DFT results

Q: What does MS0 give for Al₂Ga₂InP₅ (space group Cm) (remark: doubtful: it includes the strain energy of another functional's geometry)?
A: The formation energy per atom is -0.54 eV/atom.